crystal	system	functional	remark	solution energy (taking up fluorite CeO2 and giving off monoclinic ZrO2) [eV per Ce]	change on doping in the vacuum-level step (face near the dopants minus far face) [eV]
vacuum-separated ZrO₂ (100) slab containing 6 cation planes and constructed from the non-centrosymmetric orthorhombic structure (space group Pca2_1)	polar axis c, 1×2 cell, bare surfaces, 1 Ce substituting for Zr per 51 Å² cell, dopants in the second cation layer	r²SCAN+rVV10	not checked against measurements	0.521	-0.06